Calculations on a Zn atom (bonded to 4 O; 3.68 Å from the defect) at an O vacancy holding two H (charge 0; as two H on metals; the missing O was bonded to 2 Ga and 1 Zn; nearest metals Ga at 1.9 Å, Zn at 2.1 Å, Ga at 2.5 Å, Ga at 3.1 Å and Zn at 3.4 Å) in InGaZnO₄ (amorphous) with r2SCAN (remark: not checked against measurements; a learned potential made the glass; with the core hole its sign may differ) yield a ΔEB(Zn 1s, initial state) with respect to the pristine-film Zn average of 0.03 eV and a ΔEB(Zn 1s, initial state) with respect to the same site in the defect-free cell of -0.07 eV.